Simulation summary

Task: estimate the DFT-PBEsol result for Cd2Pb3S3Se2 (space group Imm2).
Answer: computed energy gap 0.9 eV

Q: What does DFT-HSE06 give for Zr2N2Se (space group P63/mmc) (at 8 GPa)?
A: The computed energy gap is 1.1 eV.

Task: estimate the DD-RSH-CAM result for magnesium metasilicate (MgSiO3) (space group C2/m) ((001) in-plane biaxial strain of +2.4%, no out-of-plane cell relaxation).
Answer: computed energy gap 8.5 eV
As measured, unstrained MgSiO3 (enstatite, Pbca) has a band gap of 8.8 eV (300 K, normal-incidence specular reflectance).

Task: estimate the HSE12 result for YInN2 (space group I-42d).
Answer: computed energy gap 2.7 eV

Task: estimate the SCAN result for NaBa2CsCl6 (space group R3).
Answer: computed energy gap 5.7 eV

Task: estimate the AM05 result for AlB2P2As (space group I-4m2) (+2% biaxial strain in the (001) plane).
Answer: computed energy gap 0.5 eV

Task: estimate the DFT-HSE06 result for Al4P3As (space group R3m) (-0.5% biaxial strain in the (0001) plane).
Answer: computed energy gap 2.0 eV

Q: What does DD-RSH-CAM give for HfSnS4 (space group C2/c)?
A: The computed energy gap is 1.7 eV.

Task: estimate the r2SCAN+rVV10 result for cinnabar (HgS) (space group P3221).
Answer: computed energy gap 1.6 eV
As measured, HgS (P3221) has a band gap of 2.1 eV (cinnabar (alpha), direct).

Q: What does DFT-PBEsol give for ZnAl4P4S (space group R3m) (fixed ZnGa4P4S cell)?
A: The computed energy gap is 1.4 eV.

Q: What does DFT (LDA) give for germanium(II) telluride (GeTe) (space group Cmc21)?
A: The computed energy gap is 0.0 eV.
As measured, GeTe (amorphous) has an optical gap of 0.7 eV (amorphous).

Task: estimate the DFT-HSE06 result for In2AlN3 (space group P-3m1) (biaxial ε∥ = +0.8%, (0001) plane).
Answer: computed energy gap 2.1 eV

Q: What does optB86b-vdW give for MgZn2S3 (space group Immm)?
A: The computed energy gap is 0.4 eV.

Task: estimate the RS-DDH result for Mg3BN3 (space group P63/mmc).
Answer: computed energy gap 3.2 eV

Q: What does AM05 give for Lu3N2 (space group R-3m)?
A: The computed energy gap is 0.0 eV.

Q: What does r2SCAN-L give for MgGaAl (space group Imma)?
A: The computed energy gap is 0.0 eV.

Task: estimate the DFT-HSE06 result for NbIr7 (space group Fm-3m).
Answer: computed energy gap 0.0 eV

Task: estimate the MVS result for Au3TaSe4 (space group P-43m).
Answer: computed energy gap 1.5 eV

Q: What does DFT-HSE06 give for W3VC2N2 (space group R-3m) (fixed Ti3VC2N2 cell)?
A: The computed energy gap is 0.0 eV.

Q: What does DFT-r2SCAN give for Zn3S2Te (space group I-4m2) (+3.6% biaxial strain in the (001) plane)?
A: The computed energy gap is 1.8 eV.

Task: estimate the GW (G0W0 from HSE06) result for NaH2N (space group P21/m).
Answer: computed energy gap 5.2 eV

Q: What does HISS give for RbAg3Mg4Sb4 (space group I4mm)?
A: The computed energy gap is 0.0 eV.

Q: What does N12-SX give for BaCuAlSi2 (space group I-4m2)?
A: The computed energy gap is 0.0 eV.

Task: estimate the HSE06+D3(BJ) result for Bi4S3 (space group R-3m).
Answer: computed energy gap 0.0 eV